DFT results

Cu (space group Fm$\bar{3}$m), tin as a solute on the (111) face, Sn adsorbed against a close-packed step (type B, triangular microfacet), adatom spacing 7.6 Å along the step, unreconstructed vicinal (332) with 11.7 Å terraces / DFT-PBEsol (remark: converged only to about 0.04 eV) / work function change relative to the clean surface: 0.00 eV
CsCl-type MgRh (space group Pm-3m), r2SCAN structure / DFT-HSE06 / G/A (ballistic) across (001): 0.945 ×10¹⁵ S/m² / G/A (ballistic) across (110): 0.947 ×10¹⁵ S/m² / G/A (ballistic) across (111): 0.981 ×10¹⁵ S/m²
GeSi$_3$ (space group P$\bar{4}$m2), Cd$_{\mathrm{Si}}$ center, ordered alloy, Wyckoff position 2g with 2 Si and 2 Ge neighbors at an average distance of 2.38 Å / DFT-HSE06 (remark: a further charge may be stable; this method missed its lab check) / maximum stable charge state: 0.00 e
the (313) twin boundary in C54 TiSi2, with a the shortest axis and c the longest / r²SCAN + Landauer transport (remark: this method missed its lab check on pure metals' clean boundaries) / resistance–area product (RA): 1.79 fΩ m² / mean electron reflectivity: 53.4 % / G/A (Landauer): 0.2983 ×10¹⁵ S/m²
N$_2$H$_4$ on Mo(110) with 5.3 preadsorbed Cl atoms per nm², cell cross-section 1.12 nm^2 / rev-vdW-DF2 (remark: this method missed its lab check on clean surfaces) / adsorption energy E$_{ads}$ (negative = bound): -1.35 eV / coverage-induced change in adsorption energy from the clean surface (positive if weaker): 0.39 eV
hydroxyl-covered (0001) face of alpha-Al$_2$O$_3$ bearing 15.3 bridged OH groups per square nanometre, surface O atom (bonded to 2 Al, and to Si of the adsorbate; accepting an H bond from O; 0.2 Å above the adsorbate-free surface's top heavy atom) beside the adsorbed product of the step O-H* + Si(nPr)Cl3 → O-Si(nPr)Cl2* + HCl, surface coverage 0.73 nm⁻² / HSE06 ΔSCF on r²SCAN+rVV10 geometries (remark: its lab check passed, but had no case like this; the product may have lower forms) / O 1s core-electron binding energy (CEBE) from the adsorbate-free substrate's vacuum level on a scale anchored to one measured line: 535.15 eV / O 1s binding energy shift relative to the substrate peak: 0.99 eV
a free-standing (100) film of 6 cation layers cut from polar orthorhombic (Pca21) ZrO2, polar axis c, with 1 × (O replaced by NH) on each face per 26 Å² cell / r²SCAN+rVV10 (remark: not checked against measurements) / layer-resolved ECoN averaged over both slab faces, cation layer 1 from the surface: 4.7 / layer-resolved ECoN averaged over both slab faces, cation layer 2 from the surface: 6.15 / layer-resolved ECoN averaged over both slab faces, cation layer 3 from the surface: 6.4
EtCpH adsorbed on Ru/Si-terminated CsCl-type RuSi(110), EtCpH: 1-ethylcyclopentadiene / rev-vdW-DF2 (remark: this method missed its lab check) / adsorption energy E$_{ads}$ (negative = bound): -1.45 eV / formation energy w.r.t. CH$_4$(g) + H$_2$(g): 5.65 eV